Simulation summary

At the r²SCAN level, the (110) surface of Li2BeSiC2 [I-42d] shows a specific surface energy of 1.40 J/m².
According to r²SCAN+rVV10, the (100) surface plane of double perovskite Cs₂NaInCl₆ has a specific surface energy of 0.32 J/m².
At the PBEsol level, the (001) surface plane of Ta₃VP₄ [Pmm2, orthorhombic] shows a specific surface energy of 2.34 J/m².
According to r²SCAN, the (210) surface plane of In₄GeS₄ [Pa-3, cubic] has a specific surface energy of 0.62 J/m².
At the r²SCAN+rVV10 level, the (104) surface plane of BaMn₂Bi₂ [I4/mmm, tetragonal] (remark: may be polar) shows a specific surface energy of 0.67 J/m².
At the r²SCAN+rVV10 level, the (010) surface plane of CuMg₂AlTe₄ [Pc, monoclinic] shows a specific surface energy of 0.36 J/m².
At the r²SCAN level, the (021) surface of Nb5Ge3B [Pnma] shows a specific surface energy of 1.86 J/m².
At the PBEsol level, the (211) surface of Pa4Ge3 [I-43d] shows a specific surface energy of 1.63 J/m².